First-principles data

Mg2Ba (P6_3/mmc, No. 194) (crystal structure from r2SCAN) was studied in DFT (r2SCAN), where its ρ₀λ product along a (constant mean free path approximation) equals 18.2 ×10⁻¹⁶ Ω m², its ρ₀λ product along c (constant mean free path approximation) equals 54.4 ×10⁻¹⁶ Ω m² and its ρλ (constant λ, from direction-averaged σ) equals 23.3 ×10⁻¹⁶ Ω m².